LDA run on Cr2WTiN2 (P4mm, No. 99), (110) facet, film thickness 8.3 Å finished: electronic density of states near the Fermi level (within about 0.2 eV) = 0.491 states/eV per atom
HSE06 run on Ag3Cu4 (Cm) finished: electronic density of states near the Fermi level (within about 0.2 eV) = 0.252 states/eV per atom
rMS-RPBEl run on Ni7Nb2 (C2/m, No. 12), (001) facet, film thickness 17.6 Å finished: electronic density of states near the Fermi level (within about 0.2 eV) = 0.848 states/eV per atom
r²SCAN run on WTi4 (P2_1/m, No. 11), (001) facet, film thickness 13.8 Å finished: electronic density of states near the Fermi level (within about 0.2 eV) = 1.310 states/eV per atom